DFT results

Compound & Case & Method & Remark & Result \\
\hline
interstitial O near the interface of amorphous Al2O3 on amorphous InGaZnO4 & 0.8 Å into the amorphous InGaZnO4 from interface 1, bonded to 1 O at charge +2, bonded to 1 Al + 1 Ga + 1 Zn at charge -2 & hybrid DFT (HSE06) & one site in one model; a metastable level; the glass itself may hold the carrier; includes a wider rearrangement of the stack; the defect moves or rebonds away from this site; not converged with the cell's size; this method missed its lab check & thermodynamic transition level ε(0/-1) relative to the valence band maximum of amorphous InGaZnO₄ 2.00 eV; (0/-1) charge transition level below the CBM of amorphous InGaZnO₄ 0.62 eV; thermodynamic transition level ε(0/-1) relative to the valence band maximum of amorphous Al₂O₃ 1.61 eV; (0/-1) charge transition level below the CBM of amorphous Al₂O₃ 3.83 eV; thermodynamic transition level ε(-1/-2) relative to the valence band maximum of amorphous InGaZnO₄ 0.70 eV; (-1/-2) charge transition level below the CBM of amorphous InGaZnO₄ 1.92 eV \\
near-interfacial O_i defect in an a-SiO₂/a-InGaZnO₄ stack & 0.4 Å into the amorphous InGaZnO4 from interface 2, bonded to 1 O + 1 Si at charge +1, bonded to 1 Si + 1 Zn at charge -2 & hybrid DFT (HSE06) & one site in one model; the glass itself may hold the carrier; the defect moves or rebonds away from this site; this method missed its lab check & thermodynamic transition level ε(+1/0) relative to the valence band maximum of amorphous InGaZnO₄ 0.74 eV; (+1/0) charge transition level below the CBM of amorphous InGaZnO₄ 1.88 eV; thermodynamic transition level ε(+1/0) relative to the valence band maximum of amorphous SiO₂ 1.90 eV; (+1/0) charge transition level below the CBM of amorphous SiO₂ 5.57 eV \\